Simulation summary

Crystal & Case & Method & Remark & Electron affinity [eV] \\
\hline
MoTe₂ & two-dimensional (2D) nanosheet, bilayer, one layer rotated by 180°, Te at the hollow site & DFT-PBE & - & 3.78 \\
BiSbSe₂Te & two-dimensional (2D) nanosheet, 2L, θ = 180°, Se atop Se & PBE0@PBE & doubtful & 4.17 \\
ordered InSe₀.₅S₀.₅ & two-dimensional (2D) nanosheet, bilayer, one layer rotated by 180°, Se directly above S & DFT (LDA) & doubtful & 5.24 \\
InS & sheet & DFT-r2SCAN & - & 4.33 \\
SbBiSeTe₂ & two-dimensional (2D) nanosheet, parallel bilayer, Te-on-Se stacking & DFT-HSE06 & doubtful & 4.37 \\
WS₂ & two-dimensional (2D) nanosheet, 2L, θ = 180°, S atop S & DFT (LDA) & - & 4.15 \\
Bi₂Te₃ & two-dimensional (2D) nanosheet, bilayer, one layer rotated by 180°, Te directly above Bi & DFT (LDA) & doubtful & 4.64 \\
CdBr₂ & two-dimensional (2D) nanosheet, bilayer, one layer rotated by 180°, Br over deeper-lying Br & PBE+D3(BJ) & - & 4.13 \\
MoSe₂ & two-dimensional (2D) nanosheet, 2L, parallel orientation, Se eclipsing Se & rev-vdW-DF2 & - & 4.13 \\
BiSbTe₃ & two-dimensional (2D) nanosheet, bilayer, one layer rotated by 180°, Te over deeper-lying Te & HSEsol & doubtful & 4.28 \\
WSTe & sheet, two layers, turned 180°, S over Te & DFT-HSE06 & doubtful & 2.89 \\
Ge₂Sb₂S₅ & two-dimensional (2D) nanosheet, 2L, θ = 180°, S atop S & rev-vdW-DF2 & - & 5.07 \\
ordered AlTe₀.₅Se₀.₅ & two-dimensional (2D) nanosheet, bilayer, one layer rotated by 180°, Se at the hollow site & PBEsol+D3(BJ) & doubtful & 3.82 \\
BiSbSe3 & sheet, two layers, parallel, Se over a deeper Se & PBE+D4 & doubtful & 4.97 \\
VS2 & sheet & PBE+D3(BJ) & - & 5.89 \\
MoSSe & sheet, two layers, parallel, S over Mo & DFT-HSE06 & doubtful & 3.46 \\
MoS₂ & two-dimensional (2D) nanosheet, bilayer, one layer rotated by 180°, S at the hollow site & r2SCAN+rVV10 & - & 4.26 \\
VTeSe & two-dimensional (2D) nanosheet & PBE+D3(BJ) & doubtful & 4.75 \\
MgCl₂ & two-dimensional (2D) nanosheet, bilayer, parallel stacking, Cl above subsurface Cl & PBE+D4 & - & 2.27 \\
HfSSe & two-dimensional (2D) nanosheet, parallel bilayer, S-on-Se stacking & DFT-PBEsol & - & 5.27 \\
PbSb₂Te₄ & two-dimensional (2D) nanosheet, bilayer, one layer rotated by 180°, Te directly above Sb & DFT-PBE & doubtful & 4.34 \\
PtSe₂ & two-dimensional (2D) nanosheet, parallel bilayer, Se-on-Pt stacking & PBE+D3(BJ) & - & 4.48 \\
GeSe & two-dimensional (2D) nanosheet, 2L, θ = 180°, Ge atop Ge & HSE06@PBE & doubtful & 4.30 \\
GaSe & two-dimensional (2D) nanosheet, 2L, parallel orientation, Se eclipsing Se & DFT-HSE06 & - & 3.40 \\
PbI₂ & two-dimensional (2D) nanosheet, bilayer, one layer rotated by 180°, I over deeper-lying I & PBE+D3(BJ) & - & 3.80 \\
InSe & two-dimensional (2D) nanosheet, untwisted bilayer, Se facing a hollow of the other layer & PBE+D3(BJ) & - & 4.59 \\
SnBiSbS₄ & two-dimensional (2D) nanosheet, 2L, θ = 180°, S atop S & DFT (LDA) & doubtful & 5.45 \\
CdI₂ & two-dimensional (2D) nanosheet, bilayer, parallel stacking, I above subsurface I & DFT-PBE & - & 3.89 \\
ordered GaSe₀.₅S₀.₅ & two-dimensional (2D) nanosheet, bilayer, one layer rotated by 180°, S at the hollow site & rSCAN & doubtful & 3.69 \\
Cd2AsI & sheet, two layers, parallel, I over As & HSE06@PBE & doubtful & 3.79 \\
ScSbSeTe2 & sheet, two layers, turned 180°, Te over Se & vdW-DF2 & doubtful: the smearing may have much effect on the result & 5.68 \\
SnSb2Te4 & sheet, two layers, parallel, Te over Sb & DFT-r2SCAN & - & 4.17 \\